| Compound | Space group | Theory | Remark | Result |
|---|---|---|---|---|
| InNbO4 | Cmmm | DFT-PBEsol | - | Voigt–Reuss–Hill shear modulus 77.02 GPa; Hill-averaged Young's modulus 202.9 GPa; Poisson's ratio νH in the Hill approximation 0.317; longitudinal wave speed cL in a polycrystal 6.868 km s⁻¹; polycrystalline shear wave velocity 3.554 km s⁻¹ |
| Al6CuTi | No. 123 | PET-OMAD-S (machine-learned potential) | - | Voigt–Reuss–Hill shear modulus 28.69 GPa; Hill-averaged Young's modulus 77.91 GPa; elastic stiffness coefficient c11 166.9 GPa; elastic stiffness coefficient c12 72.84 GPa; elastic stiffness coefficient c13 51.15 GPa; elastic stiffness coefficient c33 143.7 GPa |
| LiCsTeBr4Cl2 | No. 5 | PET-OMAD-S (machine-learned potential) | - | Voigt–Reuss–Hill shear modulus 3.98 GPa; Hill-averaged Young's modulus 10.71 GPa; ω_max(Γ) of the simulation cell 278.0 cm⁻¹; ΔE_mix vs. P312 CsLiTeCl6 and P312 CsLiTeBr6 -1.122 meV atom⁻¹; Poisson's ratio νH in the Hill approximation 0.346; longitudinal wave speed cL in a polycrystal 2.229 km s⁻¹ |
| Lu2HfO5 | C2/c | DFT-PBEsol | - | Voigt–Reuss–Hill shear modulus 66.55 GPa; Hill-averaged Young's modulus 176.2 GPa; Poisson's ratio νH in the Hill approximation 0.324; longitudinal wave speed cL in a polycrystal 5.206 km s⁻¹; polycrystalline shear wave velocity 2.659 km s⁻¹ |
| ordered Zr0.5Ti0.5AgSi2 | No. 99 | PET-OMAD-S (machine-learned potential) | - | Voigt–Reuss–Hill shear modulus 67.78 GPa; Hill-averaged Young's modulus 172.7 GPa; elastic stiffness coefficient c11 201.8 GPa; elastic stiffness coefficient c12 129.4 GPa; elastic stiffness coefficient c13 82.25 GPa; elastic stiffness coefficient c33 172.6 GPa |
| SnCuLa | No. 186 | PET-MAD-S 1.6 (machine-learned potential) | doubtful: it relaxed to a cell whose proportions differ from the given one's by over 8% | Voigt–Reuss–Hill shear modulus 32.98 GPa; Hill-averaged Young's modulus 84.64 GPa; elastic stiffness coefficient c11 119.4 GPa; elastic stiffness coefficient c12 46.93 GPa; elastic stiffness coefficient c13 45.69 GPa; elastic stiffness coefficient c33 80.97 GPa |
| PtSO4 | I-4 | DFT-PBEsol | - | Voigt–Reuss–Hill shear modulus 45.02 GPa; Hill-averaged Young's modulus 109.4 GPa; elastic stiffness coefficient c11 267.8 GPa; elastic stiffness coefficient c12 -50.75 GPa; elastic stiffness coefficient c13 35.87 GPa |
| AuMg5 | P-62m | PET-OMat-S (machine-learned potential) | - | Voigt–Reuss–Hill shear modulus 25.84 GPa; Hill-averaged Young's modulus 65.54 GPa; elastic stiffness coefficient c11 75.78 GPa; elastic stiffness coefficient c12 30.74 GPa; elastic stiffness coefficient c13 29.65 GPa; elastic stiffness coefficient c33 94.64 GPa |
| K2MgCdAs2 | P-4m2 | BEEF-vdW | - | Voigt–Reuss–Hill shear modulus 16.90 GPa; Hill-averaged Young's modulus 41.82 GPa; elastic stiffness coefficient c11 61.06 GPa; elastic stiffness coefficient c12 10.22 GPa; elastic stiffness coefficient c13 14.60 GPa |
| RhMgCsCl6 | No. 149 | PET-OMAD-S (machine-learned potential) | - | Voigt–Reuss–Hill shear modulus 9.29 GPa; Hill-averaged Young's modulus 24.17 GPa; elastic stiffness coefficient c11 39.30 GPa; elastic stiffness coefficient c12 15.30 GPa; elastic stiffness coefficient c13 12.38 GPa; elastic stiffness coefficient c33 27.45 GPa |
| Zn2HgS3 | No. 160 | MACE-MPA-0 (machine-learned potential) | - | Voigt–Reuss–Hill shear modulus 24.33 GPa; Hill-averaged Young's modulus 64.46 GPa; elastic stiffness coefficient c11 92.25 GPa; elastic stiffness coefficient c12 45.15 GPa; elastic stiffness coefficient c13 40.13 GPa; elastic stiffness coefficient c33 117.6 GPa |
| ordered Cd0.5Zn0.5Se0.25Te0.75 | No. 160 | DFT-PBEsol | - | Voigt–Reuss–Hill shear modulus 17.47 GPa; Hill-averaged Young's modulus 46.55 GPa; elastic stiffness coefficient c11 70.90 GPa; elastic stiffness coefficient c12 32.72 GPa; elastic stiffness coefficient c13 31.23 GPa |